Computed values

Within ωB97M-V//ωB97X-D3(BJ), gaseous V(O)Et3 (name: triethyloxovanadium) is found to have a V 3d weight in the excess-electron MO of the relaxed anion of 85 %, a C 2p weight in the excess-electron MO of the relaxed anion of 5 % and an RMS radius of the excess-electron orbital in the relaxed anion of 1.2 angstrom.